Within r2SCAN, YIr₂B₂C (I4/mmm) is found to have a density of states within about 0.2 eV of the Fermi level of 0.311 states/eV per atom, a Drude plasma energy (mean over directions) of 5.127 eV, a Drude plasma energy (in the basal plane) of 5.510 eV, a Drude plasma energy (along c) of 4.258 eV, a resistivity times mean free path, ρλ (mean over directions) of 12.50 10⁻¹⁶ Ω m² and a resistivity times mean free path, ρλ (in the basal plane) of 11.29 10⁻¹⁶ Ω m².

Cd₃Cu (Pmm2) was studied in r2SCAN+D4, where its density of states within about 0.2 eV of the Fermi level equals 0.231 states/eV per atom and its mean Fermi velocity equals 13.32 10⁵ m/s.

Within r2SCAN, LaScCu₂Ga₂ (P3̄m1) (at p = 3 GPa) is found to have a density of states within about 0.2 eV of the Fermi level of 0.481 states/eV per atom.

Hf₃S₃Se₂Te (P3m1) (+0.75% isotropic strain within the (0001) plane) was studied in LDA, where its density of states within about 0.2 eV of the Fermi level equals 0.187 states/eV per atom, its energy relative to the unstrained cell equals 0.812 meV/atom and its mean in-plane stress, positive in tension equals 1.008 GPa.

ordered GeS₁.₅Te₀.₅ (P3m1) was studied in HSE12s, where its density of states within about 0.2 eV of the Fermi level equals 0.295 states/eV per atom.

Within r2SCAN, CrRh3 (P63/mmc) is found to have a density of states within about 0.2 eV of the Fermi level of 1.076 states/eV per atom, a spin polarisation near the Fermi level of 26.39 % and a largest spin moment on one atom of 2.767 μB.

Sr₂Au₃Ge (R3̄m) (+1.5% isotropic strain within the (0001) plane) was studied in HISS, where its density of states within about 0.2 eV of the Fermi level equals 0.402 states/eV per atom and its mean in-plane stress, positive in tension equals 1.329 GPa.

Within WC, MnCo₅Ni₂ (I4/mmm) (fixed MnCo₅Pt₂ cell) is found to have a density of states within about 0.2 eV of the Fermi level of 1.154 states/eV per atom, a spin polarisation near the Fermi level of -64.93 % and a largest spin moment on one atom of 3.174 μB.